Computed values

Crystal  Space group  Functional  Density [g/cm³]  Energy above competing phases [meV/atom]  Cohesive energy [eV/atom]  States at Fermi level [per eV per atom]  observed
AlB2-type hafnium diboride  P6/mmm, hexagonal  r2SCAN+rVV10  11.25  -277  7.54  0.09  density 11.19 g/cm³ (hexagonal, theoretical density), cohesive energy 7.24 eV per atom (hexagonal, atomization energy from thermochemical data at 298 K)